Computed values

formula & functional & remark & result \\
\hline
amorphous Sb49Te32S19 & r²SCAN with HSE06's shift & a learned potential made the glass; this method failed a lab check: Tauc gap, between like materials & calculated Tauc gap 0.658 eV \\
a-Al$_{0.4}$Hf$_{0.38}$Si$_{0.22}$O$_{1.8}$ & r²SCAN with HSE06's shift & a learned potential made the glass & calculated Tauc gap 5.84 eV; refractive index at 633 nm 1.814 \\
a-Si$_{0.54}$Na$_{0.28}$B$_{0.18}$O$_{1.49}$ & r²SCAN with HSE06's shift & a learned potential made the glass & calculated Tauc gap 6.51 eV; refractive index at 633 nm 1.487 \\
amorphous Hf57La23Sr11Si9 oxide & r²SCAN with HSE06's shift & a learned potential made the glass & calculated Tauc gap 5.57 eV; refractive index at 633 nm 1.976 \\
a-As$_{49}$Ge$_{20}$S$_{31}$ & r²SCAN with HSE06's shift & a learned potential made the glass; this method failed a lab check: Tauc gap, between like materials & calculated Tauc gap 1.14 eV \\
a-Hf$_{0.68}$Y$_{0.32}$O$_{1.84}$ & r²SCAN with HSE06's shift & a learned potential made the glass & calculated Tauc gap 5.43 eV; refractive index at 633 nm 2.055 \\
a-Hf$_{0.59}$Zr$_{0.41}$O$_{2}$ & r²SCAN with HSE06's shift & a learned potential made the glass & calculated Tauc gap 5.22 eV; refractive index at 633 nm 2.133 \\
a-Hf$_{0.5}$Mg$_{0.45}$Nb$_{0.05}$O$_{1.575}$ & r²SCAN with HSE06's shift & a learned potential made the glass & calculated Tauc gap 4.79 eV; refractive index at 633 nm 1.960 \\
a-HfMgO$_{x}$N$_{y}$ (Hf:Mg = 80:20, O:N = 59:41) & r²SCAN with HSE06's shift & a learned potential made the glass & calculated Tauc gap 3.52 eV; refractive index at 633 nm 2.332 \\
a-Zr$_{0.59}$Al$_{0.34}$Ta$_{0.07}$O$_{1.865}$ & r²SCAN with HSE06's shift & a learned potential made the glass & calculated Tauc gap 5.20 eV; refractive index at 633 nm 2.027 \\
silicon aluminum zirconium boron oxynitride glass (Al/(Si+Al+Zr+B) = 0.15, Zr/(Si+Al+Zr+B) = 0.13, B/(Si+Al+Zr+B) = 0.11, N/(N+O) = 0.45) & r²SCAN with HSE06's shift & a learned potential made the glass & calculated Tauc gap 3.79 eV; refractive index at 633 nm 1.880 \\
amorphous Si63Al37 oxynitride with 37% N & r²SCAN with HSE06's shift & a learned potential made the glass & calculated Tauc gap 5.45 eV; refractive index at 633 nm 1.770 \\